{"formula": "zircon-type LuVO4", "sg": "I41/amd", "case": "P substituting for O, 1 in 24", "xc": "hybrid DFT (HSE06)", "cell length a [Å]": 7.128, "cell parameter along the c axis [Å]": 6.262, "average distance from the dopant atom to the nearest neighboring atom [Å]": 2.105, "change in average atomic volume [%]": 3.494}
{"formula": "Cu2Ga4P2SeS3", "sg": "C2", "xc": "DFT (r2SCAN)", "electron band mass [m0]": 0.16}